{"compound": "tetragonal BaPdZnGa2 intermetallic", "space_group": "I-4m2", "method": "DFT-r2SCAN", "resistivity times mean free path along worst axis [×10⁻¹⁶ Ω m²]": 24.3}
{"compound": "hexagonal Ca2Pd7Al12 intermetallic", "space_group": "P-6", "method": "DFT-r2SCAN", "resistivity times mean free path along worst axis [×10⁻¹⁶ Ω m²]": 34.2}
{"compound": "orthorhombic V6MoFe5 intermetallic", "space_group": "Immm", "method": "DFT-r2SCAN", "resistivity times mean free path along worst axis [×10⁻¹⁶ Ω m²]": 12.5, "spin polarisation of current [%]": 16}
{"compound": "orthorhombic Mg2Pd3Ga intermetallic", "space_group": "Cmmm", "method": "DFT-r2SCAN", "resistivity times mean free path along worst axis [×10⁻¹⁶ Ω m²]": 9.97}
{"compound": "orthorhombic BaPdPtGa3 intermetallic", "space_group": "Cmcm", "method": "DFT-r2SCAN", "resistivity times mean free path along worst axis [×10⁻¹⁶ Ω m²]": 36.9}
{"compound": "orthorhombic La2Cu3 intermetallic", "space_group": "Cmcm", "method": "DFT-r2SCAN", "resistivity times mean free path along worst axis [×10⁻¹⁶ Ω m²]": 23.9, "spin polarisation of current [%]": -6}
{"compound": "SrCu5In", "space_group": "I-4m2", "method": "DFT-r2SCAN", "resistivity times mean free path along worst axis [×10⁻¹⁶ Ω m²]": 17.4}
{"compound": "orthorhombic La12Co5In intermetallic", "space_group": "Immm", "method": "DFT-r2SCAN", "resistivity times mean free path along worst axis [×10⁻¹⁶ Ω m²]": 47.1, "spin polarisation of current [%]": -2}
{"compound": "orthorhombic CaMgInSn intermetallic", "space_group": "Pmmm", "method": "DFT-r2SCAN", "resistivity times mean free path along worst axis [×10⁻¹⁶ Ω m²]": 15.1}
{"compound": "orthorhombic scandium antimonide (Sc5Sb2)", "space_group": "Cmcm", "method": "DFT-r2SCAN", "resistivity times mean free path along worst axis [×10⁻¹⁶ Ω m²]": 129, "spin polarisation of current [%]": 1}
{"compound": "tetragonal SrMgRhSn2 intermetallic", "space_group": "P4/nmm", "method": "DFT-r2SCAN", "resistivity times mean free path along worst axis [×10⁻¹⁶ Ω m²]": 28.4}
{"compound": "tetragonal lanthanum yttrium cobalt silicide (LaYCo2Si2)", "space_group": "P4mm", "method": "DFT-r2SCAN", "resistivity times mean free path along worst axis [×10⁻¹⁶ Ω m²]": 72.3}
{"compound": "tetragonal La2ZnGa10 intermetallic", "space_group": "I4/mmm", "method": "DFT-r2SCAN", "resistivity times mean free path along worst axis [×10⁻¹⁶ Ω m²]": 81.0}
{"compound": "LaNiIn5", "space_group": "P4/mmm", "method": "DFT-r2SCAN", "resistivity times mean free path along worst axis [×10⁻¹⁶ Ω m²]": 17.6}
{"compound": "tetragonal NiCuZn6 intermetallic", "space_group": "I4/mmm", "method": "DFT-r2SCAN", "resistivity times mean free path along worst axis [×10⁻¹⁶ Ω m²]": 14.5}
{"compound": "trigonal Mg6AgZn2 intermetallic", "space_group": "P-3m1", "method": "DFT-r2SCAN", "resistivity times mean free path along worst axis [×10⁻¹⁶ Ω m²]": 14.4}